ZrF₃-NH₂ + HF reaction in water (Zr–N cleavage, cluster model of an oxidized Zr nitride surface), 3 additional explicit water molecules, 1 M etchant, pathway in which the metal first binds the incoming group; LC-ωPBE-D3(BJ)/SMD//B3LYP-D4 (remark: this method missed its lab check; the metal has fewer neighbors than in many solids, so may react far more easily than its film; the metal may hold too few waters; ωB97M-V's barriers on metals are below measured ones); Gibbs energy barrier at 25 °C (largest rise from the reactants or any minimum reached first) 46.3 kJ/mol; log10 of the Eyring rate per bond in s⁻¹ (25 °C, 1 mol/L of etchant) 4.7
the aqueous cleavage of the Si-N bond of Si(NH2)2(OH)-NHSiH3 (a cluster model of silicon nitride) by H3PO4, 4 further explicit waters, etchant at 1 mol/L, associative path; ωB97M-V/C-PCM//B3LYP-D4 (remark: this method missed its lab check; probably overstates the barrier, as another protonated group would leave first; ωB97M-V's Si-N barriers are far below those from measured etch rates); Gibbs energy barrier at 25 °C (largest rise from the reactants or any minimum reached first) 35.7 kJ/mol; log10 of the Eyring rate per bond in s⁻¹ (25 °C, 1 mol/L of etchant) 6.5
F⁻ attack on a Hf(OH)₃-OHf(OH)₃ cluster representing HfO₂ with Hf–O bond rupture in aqueous medium, 6 additional explicit water molecules, 1 M etchant, pathway in which the metal first binds the incoming group; r2SCAN-D4/SMD//B3LYP-D4 (remark: this method missed its lab check; the metal has fewer neighbors than in many solids, so may react far more easily than its film; the metal may hold too few waters; ωB97M-V's barriers on metals are below measured ones; forms with a further bridge, which can be much lower, were left out); Gibbs energy barrier at 25 °C (largest rise from the reactants or any minimum reached first) 43.0 kJ/mol; log10 of the Eyring rate per bond in s⁻¹ (25 °C, 1 mol/L of etchant) 5.3
Si-Si bond rupture of SiH(OH)-Si under attack by F⁻ (with NH₄⁺) in aqueous solution, on an edge of a ten-atom cage of silicon with H caps, as on a (100) face (cluster model), explicit solvation by 3 extra waters, 1 molar etchant in preassociated form, associative channel; PBE0-D3(BJ)/SMD//B3LYP-D4 (remark: this method missed its lab check; B3LYP-D4 and ωB97M-V disagree, so the saddle may be misplaced); Gibbs energy barrier at 25 °C (largest rise from the reactants or any minimum reached first) 49.3 kJ/mol; log10 of the Eyring rate per bond in s⁻¹ (25 °C, 1 mol/L of preassociated etchant) 4.2
aqueous Si–Ge oxidation reaction between H₂SO₅ and the SiH(OH)₂–GeH₃ molecular cluster model of SiGe, stepwise oxidation by 1 molar preassociated etchant with 3 added explicit waters; ωB97M-V/C-PCM//B3LYP-D4 (remark: this method missed its lab check; ωB97M-V's barriers for Ge and SiGe are far above those from measured etch rates); Gibbs energy barrier at 25 °C (largest rise from the reactants or any minimum reached first) 85.7 kJ/mol; log10 of the Eyring rate per bond in s⁻¹ (25 °C, 1 mol/L of preassociated etchant) -2.2
H₃PO₄-induced rupture of the Zn–O bond of Zn(OH)(H₂O)₂–OZn(OH)(H₂O)₂ in aqueous medium (cluster representing an oxide of In, Ga, Zn or Sn, like IGZO or ITO), 3 additional explicit water molecules, 1 M etchant, pathway in which the metal first binds the incoming group; LC-ωPBE-D3(BJ)/SMD//B3LYP-D4 (remark: this method missed its lab check; the metal has fewer neighbors than in many solids, so may react far more easily than its film; the metal may hold too few waters; ωB97M-V's barriers on metals are below measured ones; forms with a further bridge, which can be much lower, were left out); Gibbs energy barrier at 25 °C (largest rise from the reactants or any minimum reached first) 29.0 kJ/mol; log10 of the Eyring rate per bond in s⁻¹ (25 °C, 1 mol/L of etchant) 7.7
the aqueous cleavage of the Si-N bond of Si(NH2)(OH)2-NHSiH3 (a cluster model of silicon nitride) by H2PO4⁻, 3 further explicit waters, etchant at 1 mol/L, an alternative to the lowest path found, associative path; PBE0-D3(BJ)/SMD//B3LYP-D4 (remark: this method missed its lab check; ωB97M-V's Si-N barriers are far below those from measured etch rates); Gibbs energy barrier at 25 °C (largest rise from the reactants or any minimum reached first) 42.0 kJ/mol
cleavage of the Si–O bond by H₃PO₄ in water for the Si(GeH₃)₃-OH cluster model of SiGe, 3 extra explicit H2O, [etchant] = 1 M, direct route, no adduct; PBE0-D3(BJ)/SMD//B3LYP-D4 (remark: this method missed its lab check); Gibbs energy barrier at 25 °C (largest rise from the reactants or any minimum reached first) 69.9 kJ/mol; log10 of the Eyring rate per bond in s⁻¹ (25 °C, 1 mol/L of etchant) 0.5